silver(I) tricyanomethanide (Ima2) was studied in DFT (r2SCAN), where its electronic permittivity by r2SCAN equals 3.15.
Cu3 K3 P2 (R-3m) was studied in r2SCAN+rVV10, where its density equals 3.40 g/cm³, its energy above competing phases equals -40 meV/atom and its cohesive energy equals 3.18 eV/atom.
Within DFT (r2SCAN), Cd2 Mg1 O6 Te1 (R3) is found to have a calculated least direct gap of 2.23 eV.
Cd5 I2 Te4 (Cm) was studied in DFT (r2SCAN), where its density-of-states mass of the electrons equals 0.17 mₑ, its electron mass in the lightest direction equals 0.16 mₑ, its electron mass in the heaviest direction equals 0.20 mₑ, its electrons' distance to the next band at their edge equals 0.85 eV, its density-of-states mass of the holes equals 2.44 mₑ and its hole mass in the lightest direction equals 0.55 mₑ.
Bi2 Br1 La1 O4 (P4/mmm) was studied in DFT (r2SCAN), where its formation energy equals -2.12 eV per atom.
Within DFT (r2SCAN), Na2PtS2 (Cmc21) is found to have a calculated band gap of 1.42 eV.
Within hybrid DFT (HSE06), Ag1 Cl6 Cs1 Pd1 (F-43m) is found to have a volume of 28.6 Å³ per atom.
Si1 V1 Zr1 (P4/nmm) was studied in phonons alone in PBEsol, at 300 K, where its mean free path of electrons at 300 K equals 8.3 nm.
Hg1 Pb1 Sr1 (P63mc) was studied in r2SCAN, at 300 K with vibrations, where its volume at 300 K with vibrations by r2SCAN equals 31.23 Å³ per atom.
Within DFT (r2SCAN), B2 Co3 Lu1 (P6/mmm) is found to have a formation energy of -0.44 eV per atom.
double perovskite NaCa2IO6 was studied in DFT (r2SCAN), where its density equals 4.27 g/cm³, its energy above competing phases equals -36 meV/atom and its cohesive energy equals 4.34 eV/atom.
Within rev-vdW-DF2, H4 K2 Pd1 (I4/mmm) is found to have a volume of 18.2 Å³ per atom.
Within DFT-PBE, Cd2 In1 Pt2 Tl1 (P-4m2) is found to have a density of 11.25 g/cm³, an energy above competing phases of 71 meV/atom, a cohesive energy of 3.07 eV/atom and a states at Fermi level of 0.43 per eV per atom.
Within DFT (r2SCAN), Ac1 Au1 Se2 (R-3m) is found to have a magnetic moment of 0.00 μB per atom.
Within r2SCAN+rVV10, orthorhombic TiNiSi is found to have a density of 5.79 g/cm³, an energy above competing phases of -81 meV/atom, a cohesive energy of 5.76 eV/atom and a states at Fermi level of 0.12 per eV per atom.
Within DFT-PBE, Cu2 Si2 Sr1 (I4/mmm) is found to have a density of 5.12 g/cm³, an energy above competing phases of -53 meV/atom, a cohesive energy of 3.92 eV/atom and a states at Fermi level of 0.33 per eV per atom.